Calculated properties

Q: What does optB88-vdW//rev-vdW-DF2 give for cyclo[CH(CH2CH3)CH2CH2CH2CH2CH2] adsorbed on Mo(111) (remark: the same calculation in rev-vdW-DF2 missed its lab check on binding energies)?
A: The free energy of adsorption with harmonic vibrational contributions at 200 °C and 10 Pa is 0.34 eV, the free energy of adsorption with harmonic vibrational contributions at 300 °C and 10 Pa is 0.59 eV and the free energy of adsorption with harmonic vibrational contributions at 400 °C and 10 Pa is 0.84 eV.